Simulation summary

ordered ZrSn0.5Ge0.5O4 (P2/m) by rSCAN (remark: doubtful: it includes the strain energy of another functional's geometry) => excess enthalpy over a mechanical mixture of P2/m Sn3GeO8 and P2/m Zr3GeO8 9.884 meV/atom